First-principles data

r2SCAN ΔSCF run on cubic BAs in F-43m, No. 216, Si–Be complex (Si(As)–Be(B)), charge 0, atom: As with 3 B at 2.05 to 2.09 Å and 1 Be at 2.11 Å, 2.1 Å from the defect (remark: such values missed their lab check; one k-point can split like atoms by about 0.3 eV) finished: ΔEB(As 3d) relative to the perfect crystal = -0.66 eV, initial-state As 3d binding-energy shift with respect to the pristine crystal = -0.64 eV, final-state contribution to the As 3d core-level shift relative to the perfect crystal = -0.02 eV
HSE06 ΔSCF run on Al2O3 on As-terminated In0.5Ga0.5As(001), As atom (bonded to 1 Al at 2.50 Å, 1 Ga at 2.53 Å, 1 As at 2.54 Å and 1 In at 2.73 Å; 0.0 Å from the defect's centre; 1.1 Å into the In0.5Ga0.5As from the interface) at an As dangling bond (backed by one Al, one Ga and one In) (charge +1; 1.1 Å into the In0.5Ga0.5As from the interface) in a stack (remark: atoms' shifts narrowly missed their lab check; one small model of the interface; the alloy is an ordered stand-in) finished: As 3d binding energy shift referenced to the average in the interior of defect-free In0.5Ga0.5As = 0.96 eV